| compound | space group | case | functional | remark | maximum zone-center phonon frequency (no LO-TO splitting) [cm⁻¹] |
|---|---|---|---|---|---|
| TlSe-type InGaTe2 | I4/mcm | at 2 GPa | MACE-MPA-0 (machine-learned potential) | without LO-TO splitting | 215 |
| NaHO | Cmc21, orthorhombic | - | GGA-PBEsol | without LO-TO splitting | 3363 |